Simulation summary

monoclinic Cu$_{2}$MnO$_{4}$ (P2$_{1}$/c, #14) | DFT (r2SCAN) | formation enthalpy -1.3 eV atom⁻¹
tetragonal YbMnSi (P4/nmm, #129) | DFT (r2SCAN) | formation enthalpy -0.6 eV atom⁻¹
La3HfAs5 (P63/mcm) | DFT (r2SCAN) | formation enthalpy -1.5 eV atom⁻¹
monoclinic CsCrBrCl$_{2}$ (Cc, #9) | r2SCAN+rVV10 | formation enthalpy -1.7 eV atom⁻¹
orthorhombic TlSc$_{2}$F$_{7}$ (Cmmm, #65) | r2SCAN+rVV10 | formation enthalpy -3.9 eV atom⁻¹
tetragonal ErBi$_{2}$O$_{4}$I (P4/mmm, #123) | DFT-PBE | formation enthalpy -1.9 eV atom⁻¹
trigonal Na$_{3}$FeV$_{2}$O$_{8}$ (P$\bar{3}$, #147) | DFT (r2SCAN) | formation enthalpy -2.3 eV atom⁻¹
orthorhombic Mg$_{3}$MnTe$_{4}$ (Pnma, #62) | r2SCAN+rVV10 | formation enthalpy -0.9 eV atom⁻¹
orthorhombic Tb$_{2}$Mg$_{3}$Ni$_{2}$ (Cmmm, #65) | DFT-PBE | formation enthalpy -0.3 eV atom⁻¹
rhombohedral Ba$_{2}$CdB$_{6}$O$_{12}$ (R$\bar{3}$, #148) | DFT (r2SCAN) | formation enthalpy -2.7 eV atom⁻¹
LuAgOSe (Pcca) | r2SCAN+D4 | formation enthalpy -2.1 eV atom⁻¹
monoclinic TcO(SeO$_{3}$)·H$_{2}$O (P2$_{1}$, #4) | DFT (r2SCAN) | formation enthalpy -1.1 eV atom⁻¹
Rb2MnI6 (P-3m1) | DFT-PBE | formation enthalpy -0.8 eV atom⁻¹
monoclinic Na$_{3}$Mn$_{3}$BiP$_{2}$ (C2/m, #12) | r2SCAN+rVV10 | formation enthalpy -0.5 eV atom⁻¹
B2 RuSi | HSEsol | formation enthalpy -0.9 eV atom⁻¹; vs measured: RuSi (phase not stated): formation enthalpy -15.9 kcal/mol (298 K)
orthorhombic NaOH·2H$_{2}$O (Pmn2$_{1}$, #31) | r2SCAN+rVV10 | formation enthalpy -1.2 eV atom⁻¹